First-principles data

A (001) slab of CdOsHf2 [No. 129] was studied in r²SCAN, where its surface energy γ equals 0.81 J m-2. Cs4Nb20S41 [R3m] was studied in r2SCAN+rVV10, where its formation energy per atom equals -1.30 eV per atom.